## rhombohedral Sb2S3 in R-3m
PBE+D3(BJ) results
crystal density: 4.797 g/cm3
average nearest-neighbor distance: 2.703 Å
a: 3.877 Å
unit-cell parameter c: 27.10 Å
mean first-shell distance at the S site: 2.765 Å
expt.: Sb2S3 (stibnite, Pnma): density = 4.56 g/cm³